First-principles data

Zn6S4SeTe in Cm, V(Zn)⁰ (site 5 of 6), 36 atoms per supercell, pure elements as reference; r²SCAN+SOC (remark: doubtful: it includes the strain energy of another functional's geometry); defect formation energy 3.62 eV
Pt2Ni12Si7 in P-6, V(Si)⁰ (site 1 of 3), 42 atoms per supercell, pure elements as reference; MACE-MPA-0 (machine-learned potential); defect formation energy 2.58 eV
AlB2-type CrB2, Sn(Cr), Sn doping level: 25%; HSE12s; density of states within about 0.4 eV of the Fermi level 0.160 states/eV per atom; spin polarisation near the Fermi level -18.46 %; net spin moment of the cell 10.16 μB; largest spin moment on one atom 3.357 μB
AgCuGeSe3 in Cc; r²SCAN+D3(BJ) (remark: doubtful: the gap is so narrow that the bands may be crossed or inverted); computed band gap 0.09 eV
Ru2NiCuAl2 in P4mm; LDA; density of states within about 0.4 eV of the Fermi level 0.910 states/eV per atom
PtAg3Zn4, (110) film, about 8 Å thick; HSE06; computed band gap 0.00 eV
FeCoSi, (010) surface slab, thickness ≈ 7 Å, Rh substituted for the outermost Co; r2SCAN (remark: doubtful); work function 4.88 eV
MnGaGe in I4/mmm; PBEsol; density of states within about 0.4 eV of the Fermi level 0.572 states/eV per atom; spin polarisation near the Fermi level -42.21 %; largest spin moment on one atom 1.731 μB [measured: MnGaGe (Cu2Sb type, P4/nmm): ordered moment = 1.66 μB (for Mn, M(I) site)]
Ti2Rh3Cu in P-3m1; rev-vdW-DF2; density of states within about 0.4 eV of the Fermi level 0.440 states/eV per atom
CaMgNi2In4 in Amm2; N12; density of states within about 0.2 eV of the Fermi level 0.424 states/eV per atom
CsRb3Pb4Br12 in Im-3m; PBEsol; mean electron mass 0.19 electron masses
W2MoAl in Ama2, vanadium-for-molybdenum substitution, 1 of 8 replaced; r2SCAN; density of states within about 0.4 eV of the Fermi level 0.372 states/eV per atom
ScPt5Zn4 in P4/mmm, (101) surface, 11.4 Å film; SOGGA; work function 4.52 eV
TiNb2Ge6 in C222, (001) surface, 6.8 Å film; MACE-MPA-0 (machine-learned potential); surface energy 1.56 J/m²
Fe2Co2Pd3Ni in P2/m, Zn(Pd) (next to 4 Co, 4 Fe and 4 Pd), 1 of 12 replaced; PBEsol; density of states within about 0.4 eV of the Fermi level 0.926 states/eV per atom; spin polarisation near the Fermi level -66.10 %; net spin moment of the cell 43.25 μB; largest spin moment on one atom 2.899 μB
YNbAsO (100) surface in P4/nmm, slab thickness = 9.8 Å; HISS; work function 3.80 eV
V4Rh4Co in I4/mmm, Cu(Rh), 1 of 12 replaced; r2SCAN; lattice constant a 8.008 Å; lattice constant c 3.653 Å; mean distance from the doped site to its 12 nearest neighbours 2.611 Å; change in volume per atom -0.616 %
Pb4CdS5 (100) surface in Immm, slab thickness = 8.2 Å; MACE-MPA-0 (machine-learned potential); surface energy 0.24 J/m²
K2Ca2PAs in P4mm, neutral Ca vacancy, 24-atom cell, from the pure elements; r2SCAN; defect formation energy 4.39 eV
PtPd6Ag2 (100) surface in C2/m, slab thickness = 4.1 Å; TM; density of states within about 0.2 eV of the Fermi level 2.050 states/eV per atom
NbIr7 in Fm-3m; HSE06; density of states within about 0.4 eV of the Fermi level 0.551 states/eV per atom
Sc2Ni3Si in P63/mmc, (10-10) surface, 8.6 Å film; HSE06; computed band gap 0.00 eV
CdZn4Se4Te (010) surface in Imm2, slab thickness = 8.2 Å; r2SCAN; ionization potential 5.23 eV
Li8N2Te in I41md; r²SCAN+rVV10; computed widest gap near the Fermi level 2.940 eV; computed gap between filled and empty levels 2.940 eV
MnAu5Cu6 in Immm, (001) surface, 11.8 Å film; HSE06 (remark: doubtful: it includes the strain energy of another functional's geometry); surface energy 1.13 J/m²
HfNi3Zn2 in P-3m1; HSE06; density of states within about 0.4 eV of the Fermi level 0.453 states/eV per atom
Rb2Mn3O4 in P-1, Fe(Mn) (site 2 of 2), 1 of 12 replaced; HSEsol (remark: not the ground state); computed widest gap near the Fermi level 1.356 eV; computed gap between filled and empty levels 1.356 eV; net spin moment of the cell 59 μB; largest spin moment on one atom 4.224 μB
CaIn2SnTe4 in P2/m, Ca(i)⁰, 32 atoms per supercell; PBEsol; density of states within about 0.4 eV of the Fermi level 0.362 states/eV per atom
NbIr4Al5 (110) surface in P4/mmm, slab thickness = 4.2 Å; optB88-vdW (remark: doubtful: it includes the strain energy of another functional's geometry); surface energy 2.06 J/m²
Mn3CoAl4 in P4/mmm, Ge(Al) (12-fold site), 1 of 16 replaced; PBEsol; density of states within about 0.4 eV of the Fermi level 0.543 states/eV per atom; spin polarisation near the Fermi level -31.47 %; net spin moment of the cell 26.35 μB; largest spin moment on one atom 2.262 μB
α-Si3N4 in P31c, Cd substituting for Si (site 2 of 2), 1 in 12; r2SCAN (remark: doubtful: the moment doesn't fit the electron count, so bands are partly filled on this k-mesh); net spin moment of the cell 1.545 μB; largest spin moment on one atom 0.394 μB
Hf2PdNi3Al2 in P-4m2; HSE06; density of states within about 0.4 eV of the Fermi level 0.476 states/eV per atom